Calculated properties

WF6 adsorbed on bare ZrN(100), coverage 0.73 per nm², intact by r²SCAN+rVV10 => shortest bond length between an F atom of the adsorbate and an Zr atom of the surface 2.14 angstrom, shortest bond length between an W atom of the adsorbate and an N atom of the surface 2.14 angstrom, largest change in W–F bond distance upon adsorption 0.259 angstrom